Calculated properties

Formula  Space group  Case  Theory  Calculated band gap [eV]
alpha-Na₂CO₃  -  -  hybrid DFT (HSE06)  5.0
monoclinic Al4 As1 In2 P1 Sb4  Cm  -  DFT (PBEsol)  0.0
monoclinic Cu2 La1 S2 Te2 Y1  Pc  -  DFT (r2SCAN)  0.7
rhombohedral Br3 Li1 Sn1  R3c  (112̄0) slab, 3.6 Å thick  GW (G0W0 from r2SCAN)  6.7
monoclinic Cd4 Pd2 Y3  C2/m  -  DFT (PBEsol)  0.0
trigonal Cd1 Na2 S1 Te1  P3m1  (112̄0) slab, 4.6 Å thick  MS-PBEl  2.4
monoclinic ordered In₀.₈Al₀.₂As₀.₈Sb₀.₂  Cm  -  B1WC  0.5
tetragonal ordered NbW₀.₂Mo₀.₈  P4/mmm  -  rev-vdW-DF2  0.0
orthorhombic Au1 Ca3 Pd2  Cmmm  (010) slab, 14.8 Å thick  r2SCAN+SOC  0.0
tetragonal Ga4 Rh5 Ti1  P4/mmm  -  hybrid DFT (HSE06)  0.0
tetragonal Rh1 Sb2 Ti5  I4/mcm  (101) slab, 11.5 Å thick  DFT (r2SCAN)  0.0
tetragonal Al2 Ca1 Cu2  I4/mmm  -  hybrid DFT (HSE06)  0.0